{"formula": "P5Y", "sg": "P21/m", "xc": "r²SCAN + SOC", "valence spin splitting [meV]": 0.00, "valence spin splitting coefficient α [eV Å]": 0.00, "conduction spin splitting [meV]": 0.00, "conduction spin splitting coefficient α [eV Å]": 0.00}
{"formula": "C6H6F4N4O8", "sg": "P21/c", "xc": "r²SCAN + SOC", "valence spin splitting [meV]": 0.00, "valence spin splitting coefficient α [eV Å]": 0.00, "conduction spin splitting [meV]": 0.00, "conduction spin splitting coefficient α [eV Å]": 0.00}
{"formula": "Cd2F8Zr", "sg": "I-42m", "xc": "r²SCAN + SOC", "valence spin splitting [meV]": 2, "conduction spin splitting [meV]": 0.00}
{"formula": "As2Se3", "sg": "Pnma", "xc": "r²SCAN + SOC", "valence spin splitting [meV]": 0.00, "valence spin splitting coefficient α [eV Å]": 0.00, "conduction spin splitting [meV]": 0.00, "conduction spin splitting coefficient α [eV Å]": 0.00}
{"formula": "AcN4SrTc", "sg": "P21/m", "xc": "r²SCAN + SOC", "valence spin splitting [meV]": 0.00, "valence spin splitting coefficient α [eV Å]": 0.00, "conduction spin splitting [meV]": 0.00, "conduction spin splitting coefficient α [eV Å]": 0.00}
{"formula": "BaO2Pb2S", "sg": "P21/m", "xc": "r²SCAN + SOC", "valence spin splitting [meV]": 0.00, "valence spin splitting coefficient α [eV Å]": 0.00, "conduction spin splitting [meV]": 0.00, "conduction spin splitting coefficient α [eV Å]": 0.00}
{"formula": "CeCs2Cu2Se4", "sg": "C2/m", "xc": "r²SCAN + SOC", "valence spin splitting [meV]": 0.00, "valence spin splitting coefficient α [eV Å]": 0.00, "conduction spin splitting [meV]": 0.00, "conduction spin splitting coefficient α [eV Å]": 0.00}
{"formula": "Ga2Mg2Te5", "sg": "P-3m1", "xc": "r²SCAN + SOC", "valence spin splitting [meV]": 0.00, "valence spin splitting coefficient α [eV Å]": 0.00, "conduction spin splitting [meV]": 0.00, "conduction spin splitting coefficient α [eV Å]": 0.00}
{"formula": "F6PbRbTl", "sg": "P312", "xc": "r²SCAN + SOC", "valence spin splitting [meV]": 10, "conduction spin splitting [meV]": 86}
{"formula": "RbTl5Br6", "sg": "C2/m", "xc": "r²SCAN + SOC", "valence spin splitting [meV]": 0.00, "valence spin splitting coefficient α [eV Å]": 0.00, "conduction spin splitting [meV]": 0.00, "conduction spin splitting coefficient α [eV Å]": 0.00}
{"formula": "C12H17ClN2OS", "sg": "P-1", "xc": "r²SCAN + SOC", "valence spin splitting [meV]": 0.00, "valence spin splitting coefficient α [eV Å]": 0.00, "conduction spin splitting [meV]": 0.00, "conduction spin splitting coefficient α [eV Å]": 0.00}
{"formula": "AgS4SrTa", "sg": "P21/m", "xc": "r²SCAN + SOC", "valence spin splitting [meV]": 0.00, "valence spin splitting coefficient α [eV Å]": 0.00, "conduction spin splitting [meV]": 0.00, "conduction spin splitting coefficient α [eV Å]": 0.00}
{"formula": "Br2Cs3F", "sg": "Cmcm", "xc": "r²SCAN + SOC", "valence spin splitting [meV]": 0.00, "valence spin splitting coefficient α [eV Å]": 0.00, "conduction spin splitting [meV]": 0.00, "conduction spin splitting coefficient α [eV Å]": 0.00}
{"formula": "CdCs2F6Tl2", "sg": "C2/m", "xc": "r²SCAN + SOC", "valence spin splitting [meV]": 0.00, "valence spin splitting coefficient α [eV Å]": 0.00, "conduction spin splitting [meV]": 0.00, "conduction spin splitting coefficient α [eV Å]": 0.00}
{"formula": "Cs2Po4Pt3", "sg": "Fmmm", "xc": "r²SCAN + SOC", "valence spin splitting [meV]": 0.00, "valence spin splitting coefficient α [eV Å]": 0.00, "conduction spin splitting [meV]": 0.00, "conduction spin splitting coefficient α [eV Å]": 0.00}
{"formula": "Cs3O6RbTe2", "sg": "P-3m1", "xc": "r²SCAN + SOC", "valence spin splitting [meV]": 0.00, "valence spin splitting coefficient α [eV Å]": 0.00, "conduction spin splitting [meV]": 0.00, "conduction spin splitting coefficient α [eV Å]": 0.00}
{"formula": "C8H16Br4S2Te", "sg": "P21/c", "xc": "r²SCAN + SOC", "valence spin splitting [meV]": 0.00, "valence spin splitting coefficient α [eV Å]": 0.00, "conduction spin splitting [meV]": 0.00, "conduction spin splitting coefficient α [eV Å]": 0.00}
{"formula": "Cs2AgNbS4", "sg": "Fddd", "xc": "r²SCAN + SOC", "valence spin splitting [meV]": 0.00, "valence spin splitting coefficient α [eV Å]": 0.00, "conduction spin splitting [meV]": 0.00, "conduction spin splitting coefficient α [eV Å]": 0.00}
{"formula": "C8H14N4O4", "sg": "P-1", "xc": "r²SCAN + SOC", "valence spin splitting [meV]": 0.00, "valence spin splitting coefficient α [eV Å]": 0.00, "conduction spin splitting [meV]": 0.00, "conduction spin splitting coefficient α [eV Å]": 0.00}
{"formula": "C4H12Si", "sg": "Pnma", "xc": "r²SCAN + SOC", "valence spin splitting [meV]": 0.00, "valence spin splitting coefficient α [eV Å]": 0.00, "conduction spin splitting [meV]": 0.00, "conduction spin splitting coefficient α [eV Å]": 0.00}
{"formula": "C14H13BN6ORuS", "sg": "P-1", "xc": "r²SCAN + SOC", "valence spin splitting [meV]": 0.00, "valence spin splitting coefficient α [eV Å]": 0.00, "conduction spin splitting [meV]": 0.00, "conduction spin splitting coefficient α [eV Å]": 0.00}
{"formula": "AgBiRb2", "sg": "Cmcm", "xc": "r²SCAN + SOC", "valence spin splitting [meV]": 0.00, "valence spin splitting coefficient α [eV Å]": 0.00, "conduction spin splitting [meV]": 0.00, "conduction spin splitting coefficient α [eV Å]": 0.00}
{"formula": "iodargyrite (AgI)", "xc": "r²SCAN + SOC", "valence spin splitting [meV]": 0.00, "conduction spin splitting [meV]": 0.00}
{"formula": "CdCuNaSe2", "sg": "P2/c", "xc": "r²SCAN + SOC", "valence spin splitting [meV]": 0.00, "valence spin splitting coefficient α [eV Å]": 0.00, "conduction spin splitting [meV]": 0.00, "conduction spin splitting coefficient α [eV Å]": 0.00}